Zn2SnO4 (P4122) with Cl on 3.12% of the O sites (1.5×10²¹ cm⁻³), periodic array of neutral dopants, site beside 3 Zn and 1 Sn, at the undoped r2SCAN lattice, a competing form, moved to the site beside 2 Zn and 2 Sn, site symmetry 1 by r2SCAN (remark: not checked against measurements) => energy relative to the lowest-energy form with site symmetry 1 0.41 eV, average bond length around Cl 2.498 Å, shortest Cl nearest-neighbor distance 2.359 Å, maximum nearest-neighbour distance of Cl 2.587 Å, magnitude of the Cl off-centring from the lattice site 0.38 Å
Zn2SnO4 (P4122) containing 7.7×10²⁰ cm⁻³ substitutional F on O sites (1.56% site fraction), periodic array of neutral dopants, site beside 3 Zn and 1 Sn, at the undoped r2SCAN lattice, a competing form, moved to the site beside 2 Zn and 2 Sn, site symmetry 1 by r2SCAN (remark: not checked against measurements) => energy relative to the lowest-energy form with site symmetry 1 0.26 eV, average bond length around F 2.281 Å, shortest F nearest-neighbor distance 2.186 Å, maximum nearest-neighbour distance of F 2.435 Å, magnitude of the F off-centring from the lattice site 0.13 Å